{"formula": "amorphous In-Ga-Zn oxide (In:Ga:Zn = 1:3:2)", "case": "O atom (bonded to 2 In, 1 Ga and 1 Zn; 3.37 Å from the defect) at an O vacancy (charge +2; the missing O was bonded to 1 In, 1 Ga and 1 Zn; nearest metals Zn at 2.4 Å, In at 2.9 Å, Ga at 3.2 Å, Ga at 3.3 Å and Ga at 3.4 Å)", "xc": "r²SCAN", "remark": "not checked against measurements; a learned potential made the glass; without the cell's charged background, about 0.2 eV higher per unit of positive charge; with the core hole its sign may differ", "O 1s XPS binding energy shift (initial-state approximation) referenced to the mean of all O sites in the defect-free film [eV]": 0.16, "initial-state O 1s core-level binding energy shift relative to the same atom in the defect-free structure [eV]": 0.15}
{"formula": "amorphous InGaZnO4", "case": "O atom (bonded to 1 In and 3 Zn; 3.50 Å from the defect) at interstitial H (charge +1; as a hydroxyl; nearest metals Zn at 2.4 Å, Zn at 2.5 Å, Zn at 2.5 Å, In at 2.7 Å and Ga at 2.9 Å)", "xc": "r²SCAN", "remark": "not checked against measurements; a learned potential made the glass; without the cell's charged background, about 0.2 eV higher per unit of positive charge; with the core hole its sign may differ", "O 1s XPS binding energy shift (initial-state approximation) referenced to the mean of all O sites in the defect-free film [eV]": 0.24, "initial-state O 1s core-level binding energy shift relative to the same atom in the defect-free structure [eV]": 0.14}
{"formula": "amorphous indium gallium zinc oxide with an atomic ratio of In:Ga:Zn = 3:1:2", "case": "O atom (bonded to 2 In and 1 Zn; 3.90 Å from the defect) at an O vacancy (charge +2; the missing O was bonded to 1 In, 2 Ga and 1 Zn; nearest metals Zn at 2.0 Å, In at 2.1 Å, Ga at 2.2 Å, Ga at 2.3 Å and In at 3.7 Å)", "xc": "r²SCAN", "remark": "not checked against measurements; a learned potential made the glass; includes a lasting rearrangement of the glass; without the cell's charged background, about 0.2 eV higher per unit of positive charge; with the core hole its sign may differ", "O 1s XPS binding energy shift (initial-state approximation) referenced to the mean of all O sites in the defect-free film [eV]": -0.27, "initial-state O 1s core-level binding energy shift relative to the same atom in the defect-free structure [eV]": 0.10}
{"formula": "amorphous In-Ga-Zn oxide (In:Ga:Zn = 1:1:2)", "case": "O atom (bonded to 1 In and 3 Zn; 2.99 Å from the defect) at interstitial H (charge -1; as H on metal; nearest metals Zn at 1.7 Å, Zn at 1.7 Å, Zn at 2.7 Å, In at 2.9 Å and Zn at 3.0 Å)", "xc": "r²SCAN", "remark": "not checked against measurements; a learned potential made the glass; usually not the lowest form at this charge; without the cell's charged background, about 0.2 eV higher per unit of positive charge; with the core hole its sign may differ", "O 1s XPS binding energy shift (initial-state approximation) referenced to the mean of all O sites in the defect-free film [eV]": -0.01, "initial-state O 1s core-level binding energy shift relative to the same atom in the defect-free structure [eV]": -0.07}
{"formula": "amorphous indium gallium zinc oxide with an atomic ratio of In:Ga:Zn = 2:1:1", "case": "O atom (bonded to 1 In, 1 Ga and 1 Zn; 3.11 Å from the defect) at an O vacancy holding one H (charge +1; as H on metal; the missing O was bonded to 3 In and 1 Zn; nearest metals In at 1.9 Å, In at 2.2 Å, In at 2.3 Å, Ga at 3.5 Å and Zn at 3.5 Å)", "xc": "r²SCAN", "remark": "not checked against measurements; a learned potential made the glass; includes a lasting rearrangement of the glass; without the cell's charged background, about 0.2 eV higher per unit of positive charge; with the core hole its sign may differ", "O 1s XPS binding energy shift (initial-state approximation) referenced to the mean of all O sites in the defect-free film [eV]": -0.32, "initial-state O 1s core-level binding energy shift relative to the same atom in the defect-free structure [eV]": 0.05}
{"formula": "amorphous indium gallium zinc oxide with an atomic ratio of In:Ga:Zn = 2:2:1", "case": "O atom (bonded to 2 In and 1 Ga; 1.88 Å from the defect) at interstitial H (charge -1; as a hydroxyl; nearest metals Zn at 2.5 Å, In at 2.7 Å, In at 2.8 Å, Ga at 2.9 Å and Zn at 2.9 Å)", "xc": "r²SCAN", "remark": "not checked against measurements; a learned potential made the glass; it may ionize in a larger cell; metals trap two of the electrons, and in HSE06 such forms are almost never as stable as charge +1; includes a lasting rearrangement of the glass; without the cell's charged background, about 0.2 eV higher per unit of positive charge; with the core hole its sign may differ", "O 1s XPS binding energy shift (initial-state approximation) referenced to the mean of all O sites in the defect-free film [eV]": 0.03, "initial-state O 1s core-level binding energy shift relative to the same atom in the defect-free structure [eV]": 0.31}
{"formula": "amorphous In-Ga-Zn oxide (In:Ga:Zn = 1:2:1)", "case": "O atom (bonded to 1 In, 1 Ga and 2 Zn; 3.87 Å from the defect) at an O vacancy (charge 0; the missing O was bonded to 1 In, 1 Ga and 1 Zn; nearest metals Ga at 1.6 Å, Zn at 1.8 Å, In at 2.0 Å, Zn at 3.4 Å and Ga at 3.5 Å)", "xc": "r²SCAN", "remark": "not checked against measurements; a learned potential made the glass; with the core hole its sign may differ", "O 1s XPS binding energy shift (initial-state approximation) referenced to the mean of all O sites in the defect-free film [eV]": 0.19, "initial-state O 1s core-level binding energy shift relative to the same atom in the defect-free structure [eV]": -0.02}
{"formula": "amorphous indium gallium zinc oxide with an atomic ratio of In:Ga:Zn = 5:1:6", "case": "O atom (bonded to 2 In and 1 Ga; 3.17 Å from the defect) at an O vacancy holding two H (charge +2; as one H on metal and a hydroxyl; the missing O was bonded to 3 In; nearest metals In at 2.0 Å, In at 2.3 Å, In at 2.6 Å, In at 2.9 Å and In at 3.3 Å)", "xc": "r²SCAN", "remark": "not checked against measurements; a learned potential made the glass; without the cell's charged background, about 0.2 eV higher per unit of positive charge; with the core hole its sign may differ", "O 1s XPS binding energy shift (initial-state approximation) referenced to the mean of all O sites in the defect-free film [eV]": -0.11, "initial-state O 1s core-level binding energy shift relative to the same atom in the defect-free structure [eV]": 0.23}
{"formula": "indium gallium oxide (amorphous, 1 In per 1 Ga)", "case": "O atom (of a hydroxyl; neighbours In at 2.13 Å (which has 6 O), In at 2.13 Å (5 O); H at 0.982 Å; 0.98 Å from the defect) at interstitial H (charge +1; as a hydroxyl; nearest metals Ga at 2.4 Å, In at 2.7 Å, In at 2.8 Å, Ga at 3.1 Å and Ga at 3.3 Å)", "xc": "r²SCAN", "remark": "not checked against measurements; a learned potential made the glass; without the cell's charged background, about 0.2 eV higher per unit of positive charge; with the core hole its sign may differ", "O 1s XPS binding energy shift (initial-state approximation) referenced to the mean of all O sites in the defect-free film [eV]": 0.40, "initial-state O 1s core-level binding energy shift relative to the same atom in the defect-free structure [eV]": 0.86}
{"formula": "amorphous indium gallium zinc oxide with an atomic ratio of In:Ga:Zn = 10:1:1", "case": "O atom (neighbours Ga at 1.93 Å (which has 5 O), In at 2.16 Å (4 O), In at 2.17 Å (3 O), In at 2.36 Å (6 O); 2.34 Å from the defect) at an O vacancy holding one H (charge -1; as H on metal; the missing O was bonded to 3 In; nearest metals In at 2.1 Å, In at 2.2 Å, In at 2.3 Å, In at 2.6 Å and In at 3.6 Å)", "xc": "r²SCAN", "remark": "not checked against measurements; a learned potential made the glass; it may ionize in a larger cell; metals trap two of the electrons, and in HSE06 such forms are almost never as stable as charge +1; without the cell's charged background, about 0.2 eV higher per unit of positive charge; with the core hole its sign may differ", "O 1s XPS binding energy shift (initial-state approximation) referenced to the mean of all O sites in the defect-free film [eV]": 0.49, "initial-state O 1s core-level binding energy shift relative to the same atom in the defect-free structure [eV]": 0.65}
{"formula": "amorphous Ga2O3", "case": "O atom (bonded to 3 Ga; 2.55 Å from the defect) at an O vacancy (charge 0; the missing O was bonded to 3 Ga; nearest metals Ga at 1.1 Å, Ga at 1.7 Å, Ga at 2.6 Å, Ga at 3.1 Å and Ga at 3.5 Å)", "xc": "r²SCAN", "remark": "not checked against measurements; a learned potential made the glass; with the core hole its sign may differ", "O 1s XPS binding energy shift (initial-state approximation) referenced to the mean of all O sites in the defect-free film [eV]": 0.23, "initial-state O 1s core-level binding energy shift relative to the same atom in the defect-free structure [eV]": 0.36}
{"formula": "amorphous indium gallium zinc oxide with an atomic ratio of In:Ga:Zn = 1:3:6", "case": "O atom (bonded to 1 In and 3 Zn; 2.82 Å from the defect) at an O vacancy holding one H (charge -1; as H on metal; the missing O was bonded to 2 Ga and 1 Zn; nearest metals Ga at 1.8 Å, Zn at 2.0 Å, Ga at 2.4 Å, Zn at 2.5 Å and Zn at 3.1 Å)", "xc": "r²SCAN", "remark": "not checked against measurements; a learned potential made the glass; it may ionize in a larger cell; metals trap two of the electrons, and in HSE06 such forms are almost never as stable as charge +1; without the cell's charged background, about 0.2 eV higher per unit of positive charge; with the core hole its sign may differ", "O 1s XPS binding energy shift (initial-state approximation) referenced to the mean of all O sites in the defect-free film [eV]": -0.02, "initial-state O 1s core-level binding energy shift relative to the same atom in the defect-free structure [eV]": -0.16}